Computed values

When an N atom (bonded to 2 C and Sn, and to In of the surface) of intact adsorbed Sn(NMe2)4 on pristine surface of amorphous InGaZnO4 (coverage = 0.86/nm2) is calculated with r2SCAN ΔSCF on r2SCAN+rVV10 geometries (remark: its lab check passed, but had no case like this; one small patch, and a learned potential made the glass), the core-level N 1s binding energy (from the vacuum level of the adsorbate-free surface, calibrated to one measured line) is 403.99 eV. When an N atom (in C2H5N; bonded to 2 C, and to 2 Ru of the surface) of the adsorbed product of the step NMe2* → MeN=CH2* + H* (earlier: NMe2 is adsorbed alone) on bare (0001)-oriented ruthenium surface (coverage = 0.99/nm2) is calculated with RPBE ΔSCF on r2SCAN+rVV10 geometries (remark: its lab check passed, but had no case like this; the product may have lower forms), the core-level N 1s binding energy (from the Fermi level, calibrated to one measured line) is 398.18 eV. When a surface N atom (bonded to 3 Al, and to Al of the adsorbate; 1.7 Å below the adsorbate-free surface's top heavy atom) beside the adsorbed product of the step N-AlEt2* + NH3 → N-AlEt(NH2)* + C2H6 (earlier: AlEt3 monomer binds at N-H and loses Et as C2H6) on AlN(10-10) with coadsorbed NH2 and H, one on each first-layer Al and N atom, respectively (coverage = 1.08/nm2) is calculated with HSE06 ΔSCF on r2SCAN+rVV10 geometries (remark: its lab check passed, but had no case like this; the product may have lower forms), the core-level N 1s binding energy (from the vacuum level of the adsorbate-free surface, calibrated to one measured line) is 401.00 eV and the core-level N 1s binding-energy shift (relative to the substrate's own line) is 0.06 eV. We ran HSE06 ΔSCF on r2SCAN+rVV10 geometries on an N atom (in C9H24HfN3O3; bonded to 2 C and Hf) of the adsorbed product of the step O-Hf(NEtMe)3* + O3 → O-Hf(NEtMe)2(NMeCHMe-OOOH)* (earlier: Hf(NEtMe)4 binds at O-H and loses NEtMe as HNEtMe) on hydroxylated monoclinic HfO2(-111) surface (2.3 terminal OH/nm², 2.3 bridging OH/nm²) (coverage = 0.76/nm2) (remark: its lab check passed, but had no case like this; the product may have lower forms) and found that its core-level N 1s binding energy (from the vacuum level of the adsorbate-free surface, calibrated to one measured line) is 402.73 eV. We ran r2SCAN ΔSCF on r2SCAN+rVV10 geometries on an N atom (in C6H18N3Zr; bonded to 2 C and Zr, and to Zr of the surface; N-C 1.46 to 1.47 Å, N-Zr 2.22 Å, N-surface Zr 2.37 Å) of reacted Zr(NMe2)4 (split into C6H18N3Zr (on O and Zr) and C2H6N (on Zr)) on pristine (-111) facet of m-ZrO2 (coverage = 0.75/nm2) (remark: its lab check passed, but had no case like this; other products may be lower) and found that its core-level N 1s binding energy (from the vacuum level of the adsorbate-free surface, calibrated to one measured line) is 402.83 eV. We ran r2SCAN ΔSCF on r2SCAN+rVV10 geometries on an N atom (in C2H6N; bonded to 2 C, and to C of the surface) of reacted Sn(NMe2)4 (split into C7H21N3Sn (with CH3 from the slab, with no bond to the surface) and C2H6N (on Si)) on α-cristobalite SiO2(101) with 4.9 Si-CH3 per nm² (coverage 0.61 per nm²) (remark: its lab check passed, but had no case like this; other products may be lower) and found that its core-level N 1s binding energy (from the vacuum level of the adsorbate-free surface, calibrated to one measured line) is 404.85 eV. We ran PBEsol ΔSCF on r2SCAN+rVV10 geometries on a surface N atom (bonded to 3 Si; 0.4 Å below the adsorbate-free surface's top heavy atom; one of 2 alike) beside reacted WF6 (split into F4W (on N and Si) and 2 × F (on Si)) on bare (0001)-oriented β-Si3N4 surface (coverage = 0.67/nm2) (remark: its lab check passed, but had no case like this; the surface is metastable, as it has a lower form; other products may be lower) and found that its core-level N 1s binding energy (from the vacuum level of the adsorbate-free surface, calibrated to one measured line) is 402.68 eV and its core-level N 1s binding-energy shift (relative to the substrate's own line) is -0.14 eV. When an N atom (bonded to 2 C and Nb; one of 3 alike) of gaseous (tert-butylimido)tris(diethylamido)niobium (Nb(NtBu)(NEt2)3) (free molecule) is calculated with HSE06 ΔSCF on r2SCAN+rVV10 geometries (remark: its lab check passed, but lacked some of these elements), the core-level N 1s binding energy (from the vacuum level, calibrated to one measured line) is 402.65 eV and the core-level N 1s binding-energy shift (relative to N bonded to 3 H in gaseous NH3) is -2.87 eV. When an N atom (bonded to N, and to Ti of the surface) of intact adsorbed N2O on bare TiN(100) surface (coverage = 0.86/nm2) is calculated with RPBE ΔSCF on r2SCAN+rVV10 geometries (remark: its lab check passed, but had no case like this; at best metastable, as a reacted form is lower), the core-level N 1s binding energy (from the Fermi level, calibrated to one measured line) is 397.61 eV and the core-level N 1s binding-energy shift (relative to the substrate's own line) is 0.40 eV. We ran PBEsol ΔSCF on r2SCAN+rVV10 geometries on an N atom (bonded to 2 C and Si; one of 2 alike) of intact adsorbed SiMe2(NMe2)2 on Ir(111)-(2×2)-O (θ = 1/4, fcc sites) (coverage = 0.98/nm2) (remark: its lab check passed, but had no case like this) and found that its core-level N 1s binding energy (from the Fermi level, calibrated to one measured line) is 398.38 eV. When an added N atom (bonded to 2 H at 1.00 to 1.01 Å and 1 Si at 1.72 Å; 0.4 Å into the amorphous SiO2 from the interface) at a regular Si-Si bond with added H and NH2 (charge 0; 0.4 Å into the Si from the interface) in a stack of Si(001)–SiO2 interface model 2 is calculated with HSE06 ΔSCF (remark: atoms' shifts narrowly missed their lab check; one small model of the interface), the core-level N 1s binding energy (from the valence band maximum of Si, calibrated to one measured line) is 397.82 eV. When an N atom (bonded to 2 C and Si) of intact adsorbed SiH2(NMe2)2 on clean (010)-oriented NiSi surface (Pnma convention, b shorter than a and c) (coverage = 0.89/nm2) is calculated with PBEsol ΔSCF on r2SCAN+rVV10 geometries (remark: its lab check passed, but had no case like this; the thin slab distorts; the surface is metastable, as it has a lower form; the hole is probably overscreened in this small cell), the core-level N 1s binding energy (from the Fermi level, calibrated to one measured line) is 399.27 eV. We ran PBEsol ΔSCF on r2SCAN+rVV10 geometries on an N atom (bonded to 2 H and N; donating an H bond to O) of intact adsorbed N2H4 on OH-terminated amorphous Al2O3 (7.2 OH nm⁻²) (coverage = 0.90/nm2) (remark: one small patch, and a learned potential made the glass; the surface is metastable, as it has a lower form) and found that its core-level N 1s binding energy (from the vacuum level of the adsorbate-free surface, calibrated to one measured line) is 406.18 eV. When an N atom (bonded to 3 F, and to Ti of the surface) of intact adsorbed NF3 on bare (001) surface of C54-TiSi2 (coverage = 0.64/nm2) is calculated with PBEsol ΔSCF on r2SCAN+rVV10 geometries (remark: its lab check passed, but had no case like this; the thin slab distorts; the surface is metastable, as it has a lower form; at best metastable, as a reacted form is lower), the core-level N 1s binding energy (from the Fermi level, calibrated to one measured line) is 404.97 eV. We ran PBEsol ΔSCF on r2SCAN+rVV10 geometries on an N atom (bonded to H and 2 C, and to Co of the surface) of intact adsorbed pyrrole on bare (0001)-oriented cobalt surface (coverage = 1.19/nm2) (remark: its lab check passed, but had no case like this) and found that its core-level N 1s binding energy (from the Fermi level, calibrated to one measured line) is 400.18 eV. We ran RPBE ΔSCF on r2SCAN+rVV10 geometries on an N atom (bonded to 2 C and Ti; one of 4 alike) of gaseous tetrakis(ethylmethylamido)titanium (Ti(NEtMe)4) (free molecule) and found that its core-level N 1s binding energy (from the vacuum level, calibrated to one measured line) is 402.53 eV and its core-level N 1s binding-energy shift (relative to N bonded to 3 H in gaseous NH3) is -2.99 eV.